First-principles data

## Ag2GeS3 (Cmc21)
optB86b-vdW results
formation enthalpy: -0.22 eV atom⁻¹
measured: formation enthalpy -198 kJ/mol (298 K, EMF)